| crystal | symmetry | method | remark | B0 [GPa] |
|---|---|---|---|---|
| KGaBiH | P3m1 | DFT (PBEsol) | - | 23 |
| KCuC2 | P4/mmm | DFT (PBEsol) | - | 36 |
| RhMn3Ag2 | Pm | PET-OMat-S (machine-learned potential) | doubtful | 93 |
| CuAl5 | P-3m1 | DFT (PBEsol) | - | 92 |